compound & space group & case & functional & remark & A_iso(²⁹Si) [MHz] & b(²⁹Si) (A∥ = a + 2b) [MHz] \\
\hline
diamond cubic Si & Fd-3m & Ga on Si's site next to Ga on Si's site, charge -1, spin 1/2, about D3d symmetry, nucleus: Si with 4 Si at 2.35 to 2.36 Å, 5.87 Å from the atom with the most spin, mean of 6 alike & r2SCAN on HSE06 geometries & the isotropic part lacks core polarization & -8.84 & -1.63 \\